First-principles data

At the r2SCAN level, GaN (space group P63mc) doped with 1.2×10²¹ cm⁻³ Hf (2.78% of the Ga sublattice) (neutral dopants in a periodic supercell, undoped r2SCAN lattice parameters, without SOC) (remark: not checked against measurements) shows a Fermi-surface band velocity as a fraction of the undoped band's, corrected for folding by the dopant superlattice of 0.99, a spectral weight retained by the unfolded band at E$_{F}$ of 97 %, a fraction of the band's weight on hafnium at the Fermi surface of 1.5 % and a percentage contribution of the replaced atom to the undoped band at the Fermi level of 1.0 %. At the harmonic transition-state theory on RPBE//rev-vdW-DF2 level, *(CH3)2NNH2 → *CH3N(CH2)NH2 + *H on N(CH3)2*-precovered Mo(110), 4.5 N(CH3)2* nm⁻² (lateral cell area: 1.12 nm²) (remark: the layer rearranges into a higher form than its reference, and a lower one may exist; the barrier may be too high, as the path starts above the reactants' lowest state; may be too fast, as any rise to the separated fragments isn't counted; the reactant is unbound in this method, so this means little) shows a decadic logarithm of the forward rate coefficient in s⁻¹ at 200 °C of 0.6, a decadic logarithm of the forward rate coefficient in s⁻¹ at 300 °C of 2.6 and a decadic logarithm of the forward rate coefficient in s⁻¹ at 400 °C of 4.1. According to r2SCAN, Si on Hf's site next to interstitial H in monoclinic HfO2 in P21/c (net spin 1 μB at charge 0 and 0 μB at charge -1) (remark: one charge is never the lowest (negative U); such values missed their lab check) has a lattice relaxation energy in charge state -1, starting from the relaxed structure of charge state 0 of 2.63 eV. According to r2SCAN, Cu replacing Co at the coincident-site interface formed by Si-terminated CoSi$_{2}$(111) and Ru(0001) (solute substituted into the most open Co site, one per 0.86 nm², 7:13 surface cells matched, rotation angle 5.2°, Ru strains 2% and 2%) (remark: not checked against measurements; an idealized interface, with no sites tried inside the Ru) has an energy of the segregated solute minus that of the solute on a substitutional site in bulk CoSi$_{2}$ of -0.23 eV. According to DD-PBE0 on HSE06 geometries, a Si–Si defect pair (Si$_{As}$–Si$_{As}$) in ZB gallium arsenide (q = -1, S = 1/2, approximately C_2v symmetry) (remark: probably depends on the cell's size) has a sum of As atomic spin populations of 0.53 electrons, a sum of Ga atomic spin populations of 0.24 electrons and a sum of Si atomic spin populations of 0.23 electrons. According to r2SCAN with semicore states, a Ga atom (bonded to 6 O at 1.87 to 2.15 Å) in amorphous oxide of In and Ga in the atomic ratio 2:1 (defect-free, melt-quenched sample 4) (remark: such values missed their lab check; a learned potential made the glass) has a ⁷¹Ga quadrupole coupling constant (C_Q) of -13.8 MHz. At the rev-vdW-DF2 level, the reaction [CH3][N]1[SiH]2[N]([CH3])[C]12[CH3]* → cyclo[C(CH3)(NCH3)N(CH3)SiH]* on Ni/Si-terminated NiSi(010) (axes b < a < c) (remark: it probably has a faster way to split; further bonds break past the saddle) shows a Si-N bond length in the transition state (breaking bond) of 2.37 Å, a TS imaginary mode frequency with a frozen slab (absolute value) of 155 cm⁻¹, a net adsorbate charge at the transition state from Bader analysis of -0.76 e and a ZPE difference between transition state and initial state of -0.02 eV. According to LC-ωPBE-D3(BJ)/SMD//B3LYP-D4, the aqueous cleavage of the Si-Sb bond of Si(OH)3-SbH2 (a cluster model of antimony-doped silicon) by F⁻ (3 further explicit waters, etchant at 1 mol/L, associative path) (remark: this method missed its lab check) has a Gibbs energy change ΔG for forming the prereaction complex from the separated reactants at 25 °C of 21.4 kJ mol⁻¹, a relative Gibbs energy of TS1 (Si-F formation, 25 °C, separated reactants taken as zero) of 46.3 kJ mol⁻¹, a G(first intermediate, adduct) − G(separated reactants) at 25 °C of 30.8 kJ mol⁻¹, a ΔG(separated reactants → Int2) at 25 °C, with the bond cleaved and a new substituent on the central atom of -5.6 kJ mol⁻¹, a ΔG(TS3, H transfer) vs. separated reactants at 25 °C of 21.9 kJ mol⁻¹ and a ΔG of the product complex vs. separated reactants (25 °C) of -49.2 kJ mol⁻¹. According to transition-state theory with Eckart tunneling on r2SCAN-D4//ωB97X-D3(BJ), the gas-phase protolysis WH2Cp2 + CH3CH(CH3)OH → WH(CH3CH(CH3)O)Cp2 + H2 (remark: the same calculation in ωB97M-V missed its lab check on rates) has a log10 of the high-pressure-limit rate constant (cm³ molecule⁻¹ s⁻¹) at 100 °C of -43.6, a log10 of the high-pressure-limit rate constant (cm³ molecule⁻¹ s⁻¹) at 200 °C of -37.7, a log10 of the high-pressure-limit rate constant (cm³ molecule⁻¹ s⁻¹) at 300 °C of -33.8 and a log10 of the high-pressure-limit rate constant (cm³ molecule⁻¹ s⁻¹) at 400 °C of -31.0. According to HSE06, B on Mg's site next to F on O's site in MgO in Fm-3m (charge +1, spin 1/2, about Cs symmetry, nucleus: O with 1 B at 1.53 Å and 5 Mg at 2.09 to 2.40 Å, 1.53 Å from the atom with the most spin, mean of 2 alike) has a ¹⁷O hyperfine coupling (A$_{xx}$ + A$_{yy}$ + A$_{zz}$)/3 of -70.1 MHz, a ¹⁷O dipolar hyperfine coupling T (A∥ = a$_{iso}$ + 2T) of -7.34 MHz, a ¹⁷O quadrupolar coupling constant C$_{Q}$ of -4.25 MHz, an asymmetry parameter η of 0.10, an atomic spin population (Voronoi partitioning) of 0.052 electrons and an atomic s spin population ρ$_{s}$ (PAW sphere) of 0.007 electrons. According to RPBE, cluster of 5 Pd atoms on Al(111) (lowest total energy among the structures sampled, no cluster-surface reaction) (remark: the same calculation in r2SCAN+rVV10 missed its lab check; a larger cell may hold a lower, longer shape; rests on an intact structure that is metastable against reacting with the surface; this method wrongly makes the bulk metal magnetic) has an E$_{form}$ per atom (vs. bulk metal) of -0.70 eV. According to ωB97M-V//ωB97X-D3(BJ), the gas-phase dissociation V(SMe)4⁺ → V(SMe)3⁺ (rearranged) + SMe (remark: not checked against measurements; the double hybrid and the other functionals disagree) has an energy change on dissociation at 0 K of 2.20 eV.